Computed values

[r²SCAN] Zn2CoSi in P2_1: density = 7.37 g/cm³, energy above competing phases = 41 meV/atom, cohesive energy = 3.28 eV/atom, states at Fermi level = 0.21 per eV per atom